{"formula": "MgGa₂", "sg": "Pbam, no. 55", "case": "relaxed using the r2SCAN functional, c the shortest axis and b the longest", "xc": "r²SCAN + Boltzmann transport with a constant mean free path", "remark": "not checked against measurements", "transverse orbital magnetoresistance Δρ/ρ at Bλ = 100 T nm (averaged over three axes) [%]": 3.4, "transverse orbital magnetoresistance Δρ/ρ at Bλ = 1000 T nm (averaged over three axes) [%]": 69, "orbital magnetoresistance with field parallel to current (average of three axes, B times mean free path = 100 T nm) [%]": 1.5, "orbital magnetoresistance with field parallel to current (average of three axes, B times mean free path = 1000 T nm) [%]": 19}
{"formula": "gas-phase dissociative electron attachment e⁻ + SiMeF2 → SiF2 + CH3⁻", "xc": "B2GP-PLYP-D3(BJ)//ωB97X-D3(BJ)", "remark": "not checked against measurements", "0 K thermochemical threshold energy [eV]": 1.84}
{"formula": "SiCl₂I(ads) → SiCl₂(ads) + I(ads) on Si-terminated PtSi(011) (axes b < a < c)", "xc": "rev-vdW-DF2", "d_TS(Si-I), breaking bond [Å]": 2.87, "imaginary frequency of the transition state (magnitude, rigid slab) [cm^-1]": 41, "transition-state net Bader charge of the adsorbate [e]": -0.04, "ZPE correction to the forward barrier [eV]": -0.02}
{"formula": "α-cristobalite SiO₂(101) surface with a single-silanol density of 4.9 nm⁻²", "case": "inhibitor layer of (dimethylamino)trimethylsilane (bound by SiMe3(NMe2) + H* → SiC3H9* + C2H7N), grafting density 0.6 molecules/nm², 1.63 nm² simulation cell", "xc": "r²SCAN+rVV10", "van der Waals footprint of the molecules as a fraction of the surface area": 0.20, "maximum opening diameter [Å]": 10.2, "mean height of the topmost atoms of the molecules above the surface [Å]": 3.3}
{"formula": "bare Rh(111) surface", "case": "C atom (in C8H10O2Ru; bonded to 3 C and Ru; one of 2 alike) of the adsorbed product of the step Ru(dmbd)(CO)3 → Ru(dmbd)(CO)2* + CO* (dmbd = 2,3-dimethylbutadiene), adsorbate coverage of 1.01 per nm²", "xc": "r²SCAN+rVV10", "remark": "the product may have lower forms", "shortest C-C bond distance [Å]": 1.42, "longest C–C bond [Å]": 1.49, "d(C–Ru) [Å]": 2.21, "height relative to the topmost heavy atom of the surface before adsorption [Å]": 4.3}
{"formula": "Bi-doped Si (Fd-3m, 3.12 at.% substitutional Bi, 1.5×10²¹ cm⁻³)", "case": "periodically repeated neutral dopants, lattice constants fixed at the undoped r2SCAN values, no SOC", "xc": "r2SCAN meta-GGA", "remark": "not checked against measurements", "Fermi energy measured from the bottom of the conduction band [eV]": 0.385}
{"formula": "antipolar o-HfO₂ (Pbca) containing 75 cation% Zr in successively filled adjacent cation layers perpendicular to [010] of the polar phase", "case": "supercell of Zr₂₄Hf₈O₆₄, σ_ij = 0 for all components", "xc": "r²SCAN+rVV10", "crystal volume per cation-sublattice site [Å^3]": 33.45}
{"formula": "the reaction NH3* + I* → NH2* + HI* on Mo(321)", "xc": "RPBE//rev-vdW-DF2", "remark": "not checked against measurements", "surface reaction energy ΔE, each adsorbate in its own cell [eV]": 1.22}
{"formula": "wurtzite GaN with Gd on 50% of the cation sites", "case": "stress-free, one quasi-random Ga24Gd24N48 cell", "xc": "HSE06 hybrid DFT", "remark": "not checked against measurements", "electromechanical coupling coefficient k_t² [%]": 15.8}
{"formula": "the gas-phase dissociative ionization e⁻ + SnCl2(NH2)2 → SnCl(NH2)2 + Cl⁺ + 2 e⁻", "xc": "r²SCAN-D4//ωB97X-D3(BJ)", "remark": "not checked against measurements", "0 K thermochemical threshold energy [eV]": 16.67}
{"formula": "oxygen vacancy in a TiN(111)/m-HfO₂(001)/TiN(111) electrode stack", "case": "in m-HfO₂, 4.7 Å from the outermost atomic plane of the electrode at interface 2, coordinated by 3 Hf, 6.3×10¹³ cm⁻²", "xc": "r2SCAN meta-GGA", "remark": "one site in one model", "equilibrium defect charge state at the electrode's Fermi level [e]": 0.00, "Bader electron transfer from the defect to the electrode": -0.04, "shortest cross-vacancy Hf-Hf distance [Å]": 3.36}
{"formula": "HfO₂(001) (monoclinic, hydroxylated, bridging OH at 7.6 nm⁻²)", "case": "N atom (in C6H18HfN3; bonded to 2 C and Hf; one of 2 alike) of the adsorbed product of the step O-H* + Hf(NMe2)4 → O-Hf(NMe2)3* + HNMe2, adsorbate coverage of 0.95 per nm²", "xc": "PBEsol ΔSCF on r²SCAN+rVV10 geometries", "remark": "not checked against measurements; the product may have lower forms", "N 1s CLS vs. the N site with one Hf and 2 C as bonded neighbours in gas-phase TDMAHf [eV]": -0.54}